Simulation summary

Interstitial Ru in alpha-Al2O3 [R-3c] (net spin 1 μB at charge +1 and 2 μB at charge 0) was studied in r2SCAN (remark: the spin is unsure), where its configuration coordinate displacement ΔQ for the +1/0 transition equals 1.60 amu^½ Å and its maximum atomic displacement between charge states +1 and 0 equals 0.14 angstrom. Within LDA, wurtzite Al0.75Sc0.25N alloyed with La at 16.7% of the cation sites ((0001) growth plane, -3% biaxial strain, one quasi-random Al28Sc12La8N48 simulation cell, free of domain walls) (remark: the same calculation in r2SCAN+rVV10 missed its lab check) is found to have a d33,f (clamped film, out-of-plane) of 4.95 pm/V. gaseous InMe2(SiH3) was studied in PBE0-D3(BJ), where its interatomic distance between the central indium atom and the carbon atom of the ligand equals 2.164 angstrom, its interatomic distance between the central indium atom and the silicon atom of the ligand equals 2.586 angstrom, its IAO atomic charge at the In center equals 0.80 e and its atoms-in-molecules (AIM) charge of the central In atom equals 0.99 e. wurtzite Al0.67Sc0.33N with Ca on 8.33% of the cation sites and O on 8.33% of the anion sites (0 GPa, one Al28Sc16Ca4N44O4 quasirandom supercell, spatially uniform +P to −P switching through P6_3/mmc) was studied in r²SCAN+rVV10, where its average relative displacement of anions and cations on polarization reversal equals 1.006 angstrom and its Z* of an anion averaged over its travel equals -2.94 e. A vacant Zr site in zircon-type ZrSiO4 (charge -3, spin 1/2, about Cs symmetry, nucleus: Zr with 8 O at 2.13 to 2.28 Å, 4.59 Å from the atom with the most spin) was studied in PBEsol on HSE06 geometries (remark: this charge is never the stable one; the state is in doubt), where its quadrupole interaction constant eQV_zz/h for zirconium-91 equals -22.2 MHz and its spin density integrated over the atom's Voronoi cell equals -0.001 electrons. Within HSE06, a Zr atom occupying a Ga lattice site in gallium antimonide-I (chemical potentials referenced to the elemental phases) (remark: an unsure finite-size correction; a hybrid suits this metal reservoir poorly; not checked against measurements) is found to have a ΔHf (EF = E_VBM + Eg/2) of 1.47 eV, an equilibrium charge state for a mid-gap Fermi level of 0.00 e, a defect formation energy at the valence band maximum (q = +1) of 1.12 eV, a defect formation energy at the valence band maximum (q = 0) of 1.47 eV and a defect formation energy at the valence band maximum (q = -1) of 2.18 eV. Within transition-state theory on r²SCAN+rVV10, H2 adsorbed on bare Pt(111) (1.07 nm² cell, gas at 10 Pa) (remark: its electronic state is in doubt) is found to have a log10 of the equilibrium fractional coverage by the intact molecule at 250 °C, ignoring reactions of -5.9. Within ωB97M-V with measured sublimation enthalpies and rev-vdW-DF2's formation energy of the solid, the reaction Ta(CH3O)5(g) + 2 SiHCl3(g) → TaSi2(s) + 5 CO(g) + 11/2 H2(g) + 6 HCl(g) (remark: this method missed its lab check) is found to have a ΔH_rxn(298 K) of 11.92 eV. Si substituting for Ni at the metastable form of the coincidence interface of Si-terminated NiSi2(111) with N-terminated TiN(111) (1 antisite/0.88 nm², 7:12 surface-cell match, twist angle 10.9°, strain in TiN of -2.8% and -2.8%) was studied in PBEsol (remark: the same calculation in r2SCAN missed its lab check; an idealized interface, with no sites tried inside the TiN; the clean interface may be only metastable; the conductor would break within itself first; the fracture surfaces are metastable), where its ΔW_sep per antisite (Rice–Wang), antisite on the TiN fracture surface, negative if embrittling equals -1.23 eV. Within a collision-limit estimate on ωB97M(2)//PBE0-D3(BJ), the gas-phase reaction GaMe2(NH2) → GaMe(NH2) + Me (remark: not checked against measurements) is found to have a log₁₀ of the upper-bound high-pressure-limit rate coefficient in s⁻¹ at 200 °C of -17.5, a log₁₀ of the upper-bound high-pressure-limit rate coefficient in s⁻¹ at 300 °C of -11.2 and a log₁₀ of the upper-bound high-pressure-limit rate coefficient in s⁻¹ at 400 °C of -6.8. The etch step (*O)2SiF2 + HF(g) → (*O)SiF3 + *OH (HF breaking the Si-O back bond, with a neighbouring group of the surface as the proton's relay) on amorphous SiO2 with 4.1 OH per nm² (at a site where one Si atom starts bonded to F at 1.58, F at 1.58, O at 1.59, O at 1.61 Å, 1.45 nm² cell) was studied in ωB97M-V//r²SCAN+rVV10 (remark: not checked against measurements; one patch of a glass that a learned potential made; one site of one small amorphous model; the surface is metastable, as it has a lower form), where its ΔE_ads before reaction (negative if bound) equals -0.57 eV. Within PBEsol, Al substituting for Ni at the coincidence interface of NiAl(110) with bcc Ta(110) (one antisite atom per 0.70 nm², matched at 2:3 surface cells, rotated by 0°, Ta strained by 0.1% and 0.1%) (remark: not checked against measurements; an idealized interface, with no sites tried inside the Ta) is found to have an energy change on moving the solute from a substitutional site in bulk NiAl to the most stable segregation site of -0.51 eV. F atom transfer from adsorbed AlF3 to the Al-terminated RuAl(100) surface, leaving AlF2* was studied in harmonic transition-state theory on r²SCAN+rVV10//rev-vdW-DF2 (remark: the same calculation in rev-vdW-DF2 missed its lab check on barriers), where its lg(k_fwd/s⁻¹) at 200 °C equals -2.3, its lg(k_fwd/s⁻¹) at 300 °C equals 0.4, its lg(k_fwd/s⁻¹) at 400 °C equals 2.3, its log10 of the site-normalized backward rate constant in s⁻¹ at unit coverages, 300 °C equals 8.5 and its common logarithm of the reaction probability per molecule striking the surface from the gas at 300 °C equals 0.0. Within r²SCAN-D4//ωB97X-D3(BJ), gaseous Mo(CO)(N2) (name: carbonyl(dinitrogen)molybdenum) (remark: a ground state's spin is unsure) is found to have an electronic energy difference (triplet minus quintet) of 0.19 eV. Within r2SCAN, an O atom (bonded to 4 In; 2.66 Å from the defect) at an O vacancy holding one H (charge +1; as H on metal; the missing O was bonded to 3 In; nearest metals In at 2.3 Å, In at 2.7 Å, In at 2.8 Å, In at 2.8 Å and In at 3.6 Å) in In2O3 in the amorphous state (remark: not checked against measurements; a learned potential made the glass; without the cell's charged background, about 0.2 eV higher per unit of positive charge; with the core hole its sign may differ) is found to have an initial-state O 1s binding energy relative to the average for oxygen in the defect-free film of -0.13 eV and an O 1s binding energy shift without final-state effects, relative to the same atom in the absence of the defect of -0.06 eV. Within r²SCAN+rVV10, HfO2:Mg (Pca2₁, 3.12% cation-site substitution, 1.56% of O sites vacant for charge balance) ((111) film, +3% biaxial strain, Hf31MgO63 SQS cell, homogeneous polarization switching via Pbcm with O crossing the cation planes) (remark: this method missed its lab check; real films switch at far lower fields) is found to have an intrinsic Ec from the steepest slope of the path (forward) of 18.6 MV/cm and a backward-switching intrinsic Ec, from the steepest gradient of the energy–polarization path of 17.6 MV/cm. Within r²SCAN+rVV10, planar-constrained hexagonal h-Al0.67Sc0.33N with 8.33% of the cations replaced by B (epitaxial constraint: wurtzite-phase (0001), biaxial strain +3%, single quasirandom configuration, Al28Sc16B4N48) (remark: the same calculation in HSE06 missed its lab check) is found to have a calculated electronic band gap (counting any defect levels) of 2.0 eV. Within r²SCAN+rVV10, the 180° polarization domain wall on the (010) plane of orthorhombic ZrO2 (space group No. 29, Pca2_1) (with the tetragonal pattern reversed and the polar layers shifted by half a cell, strained across the polar axis by +3% along a and 0% along b) (remark: not checked against measurements) is found to have a calculated electronic band gap (of a single domain, on the supercell's k-mesh) of 4.4 eV, a calculated electronic band gap (with the walls, on the supercell's k-mesh) of 4.2 eV, a VBM position relative to the single-domain VBM of 0.08 eV and a conduction-band edge shift relative to a single domain of -0.10 eV. Within r²SCAN-D4//ωB97X-D3(BJ), gaseous TiCpMe (name: (cyclopentadienyl)(methyl)titanium) (remark: the singlet is spin-contaminated, so the true gap is probably about twice this) is found to have an Eel(S = 0) − Eel(S = 1) of 0.33 eV. Substitutional Si on the Ag site at the maximum of the generalized stacking fault energy (GSFE) curve for 1/6[11-2] slip on the (111) plane in silver [Fm-3m, no. 225] was studied in r2SCAN, where its net atomic charge of Si from Bader analysis, site nearest the fault plane equals 0.00 e, its distance between silicon and its closest atom, for Si on the site nearest the fault plane equals 2.782 angstrom, its net atomic charge of Si from Bader analysis, far from the fault equals -0.01 e, its nearest-neighbor distance of Si far from the fault equals 2.874 angstrom and its ΔV_rel at a site remote from the fault plane equals -2.6 Å³. Within HISS, a vacant O site in IGZO [P2/m, no. 10] (cation-ordered structure, O site coordinated by 1 Ga + 3 In, average distance 2.15 Å, total magnetic moment 0 μB for q = +2 and 1 μB for q = +1, metastable configuration for q = +1) (remark: one charge is never the lowest (negative U); from an extrapolated curve; such values missed their lab check) is found to have an energy released on relaxing charge state +1 from the equilibrium geometry of charge state +2 to its own of 0.95 eV and an electron–phonon coupling strength (Huang–Rhys factor) in charge state +1, from the geometry of charge state +2 of 36. cerium-doped Hf0.5Zr0.5O2 in the polar Pca2_1 phase, Ce on 6.25% of cation sites ((001)-oriented film at -1% biaxial strain, single Hf15Zr15Ce2O64 special quasirandom structure) was studied in PBEsol (remark: not checked against measurements), where its calculated electronic band gap (counting any defect levels) equals 2.1 eV. Within rev-vdW-DF2//r²SCAN+rVV10, the reaction HfH* + 3 F* → Hf vacancy + HfHF3(g) at a top Hf atom (originally bonded to 5 F and 1 O) on amorphous HfO2 with 6.7×10¹⁴ F atoms/cm² (1.19 nm² surface cell) (remark: not checked against measurements; one patch of a glass that a learned potential made; the surface is metastable, as it has a lower form) is found to have a desorption energy (E_des) of the etch product of 3.49 eV. gaseous SnMeI3 (name: triiodo(methyl)tin) was studied in ωB97M-V//ωB97X-D3(BJ), where its I 5p character of the orbital vacated on vertical ionization equals 99 % and its √⟨r²⟩ of the orbital emptied upon vertical ionization equals 2.3 angstrom. A surface Mo atom (bonded to O and 10 Mo, and to I of the adsorbate; 1.1 Å below the adsorbate-free surface's top heavy atom) beside intact adsorbed EtI on Mo(110), with half a layer of O in threefold hollows (2×1) (coverage 0.89 per nm²) was studied in PBEsol ΔSCF on r²SCAN+rVV10 geometries (remark: its lab check passed, but had no case like this), where its BE(Mo 3d5/2) relative to the Fermi edge with single-line experimental calibration equals 228.05 eV and its ΔEB(Mo 3d5/2) relative to the substrate line equals 0.16 eV. An O atom (bonded to 3 Ga at 1.85 to 1.98 Å) in amorphous Ga2O3 (defect-free, quenched sample 1) was studied in LAK on r²SCAN geometries (remark: such values missed their lab check; a learned potential made the glass), where its C_Q(¹⁷O) equals -4.56 MHz. one Li atom on suspended single-layer 1T-PtSe2 with a closest-spaced pair of V_Se, one per face (adatom at its adsorption site, supercell with 46 sheet atoms) was studied in r²SCAN+rVV10, where its absolute HOMO level on the vacuum scale, atom side equals -4.96 eV and its LUMO energy relative to the vacuum level on the atom's side equals -4.43 eV. Within ωB97M-V without VV10//ωB97X-D3(BJ), gaseous HfI2 (name: hafnium diiodide) (remark: spin-contaminated) is found to have a dipole moment of 0.00 D. the gas-phase reaction Sn(tBu)Cl3 → SnHCl3 + Me2C=CH2 was studied in r²SCAN-D4//PBE0-D3(BJ) (remark: not checked against measurements), where its ΔH‡ (298 K), one step equals 300.5 kJ mol⁻¹. one H2S molecule on free-standing nanoporous graphene (one C6 ring removed, 6 pore-edge C atoms replaced by N) was studied in HSE06-D3(BJ) on r²SCAN+rVV10 geometries (remark: r2SCAN+rVV10 missed its lab check on the few such cases measured; assumes that the spin changes freely; the molecule can also react with the sheet; partly strain, at r2SCAN+rVV10's lattice constant), where its barrier to pass through the sheet from its deepest physisorption well equals 1.49 eV. cyclo-C(CH)CCCCHCH_ads at the Ru(10-15) surface was studied in rev-vdW-DF2, where its shortest interfacial C–Ru bond, adsorbate C to surface Ru equals 2.05 angstrom and its longest C-C bond length in the adsorbate equals 1.47 angstrom. cerium-doped HfO2 in the polar Pca2_1 phase, Ce on 6.25% of cation sites ((111)-oriented film at +1% biaxial strain, single Hf30Ce2O64 special quasirandom structure) was studied in r²SCAN+rVV10, where its average Born effective charge of Ce equals 5.44 e, its average Born effective charge of Hf equals 5.23 e and its average Born effective charge of O equals -2.62 e.